Calculated properties

rubidium hexafluorostannate (Rb$_2$SnF$_6$) (P$\bar{3}$m1), (10$\bar{1}$0) face, 10.7 Å thick film by HSE06@PBE -> computed minimum vertical band gap 7.670 eV
ScTlSe2 (R-3m) by HSEsol -> computed minimum vertical band gap 1.806 eV
Zr$_2$HfSe$_6$ (P$\bar{3}$1m), two-dimensional crystal, 1 ML by PBE0@PBE -> computed minimum vertical band gap 2.872 eV
ZrHf$_4$Se$_{10}$ (C2/m) by rev-vdW-DF2 -> computed minimum vertical band gap 0.377 eV